| crystal | symmetry | system | method | defect formation enthalpy ΔHf [eV] |
|---|---|---|---|---|
| Cl₆KV | F4̄3m, cubic | neutral missing chlorine atom (Va_Cl), 32-atom supercell, referenced to the pure elements | PBEsol | 0.33 |
| Rh₃TaTi₂ | P4/mmm, tetragonal | neutral titanium-on-rhodium antisite defect (Ti_Rh) (next to 4 Rh and 8 Ti), 24-atom supercell, referenced to the pure elements | SevenNet-0 (machine-learned potential) | 1.04 |
| MgZn7S7Te | P1 | neutral S vacancy (site 3 of 7), 32-atom cell, from the pure elements | r2SCAN | 3.98 |
| ordered In₀.₂₅Ga₀.₇₅N | Pmm2, orthorhombic | neutral gallium-on-indium antisite defect (Ga_In), 32-atom supercell, referenced to the pure elements | MACE-MPA-0 (machine-learned potential) | -1.20 |